First-principles data

When Be on In's site in bixbyite In2O3 in Ia-3 is calculated with PBE0, the E(0/-) - E_VBM is 1.53 eV.
We ran r2SCAN with HSE06 band edges on a F vacancy in CaIn2F8 in C2/m, no. 12 (site 4i at 0.19 0 0.81) and found that its E(+/0) - E_VBM is 5.70 eV, its E_CBM - E(+/0) is 1.20 eV, its E(0/-) - E_VBM is 5.81 eV and its E_CBM - E(0/-) is 1.09 eV.
When V on Ge's site in Ag2GeO3 in P212121 is calculated with HSE06 hybrid DFT, the E(+/0) - E_VBM is 1.23 eV and the E_CBM - E(+/0) is 0.09 eV.
When a C-on-O substitution in calcium peroxide in C2/c, no. 15 is calculated with HSE06 hybrid DFT, the E(2+/0) - E_VBM is 1.80 eV and the E_CBM - E(2+/0) is 3.51 eV.
We ran r2SCAN meta-GGA on the Ti-H pair (Ti(Mg)–H(i)) in magnesium oxide and found that its E(3+/2+) - E_VBM is 2.22 eV, its E(2+/+) - E_VBM is 2.48 eV, its E(+/0) - E_VBM is 3.51 eV and its E(0/-) - E_VBM is 4.89 eV.
We ran HSE06 hybrid DFT on a Bi vacancy in bismuth dioxide in C2/c, no. 15 and found that its E(3+/2+) - E_VBM is 1.06 eV and its E_CBM - E(3+/2+) is 1.28 eV.
We ran r2SCAN with HSE06 band edges on Sb on Zn's site in Li3Zn2SbO6 in C2/m (remark: further charges may be stable) and found that its E(3+/+) - E_VBM is 2.89 eV and its E_CBM - E(3+/+) is 1.65 eV.
We ran HSE06 hybrid DFT on a native Zr interstitial in Sr2Zr7O16 in R-3, no. 148 and found that its E(4+/3+) - E_VBM is 3.60 eV, its E_CBM - E(4+/3+) is 2.07 eV, its E(3+/2+) - E_VBM is 3.67 eV, its E_CBM - E(3+/2+) is 2.00 eV, its E(2+/+) - E_VBM is 4.30 eV and its E_CBM - E(2+/+) is 1.37 eV.